Task: estimate the PBE result for CuInIr4O8 (space group F-43m).
Answer: DOS within ~0.4 eV of E_F 0.311 states/eV per atom

Task: estimate the PBEsol result for HfNb5N6 (space group P-6m2).
Answer: DOS within ~0.4 eV of E_F 0.241 states/eV per atom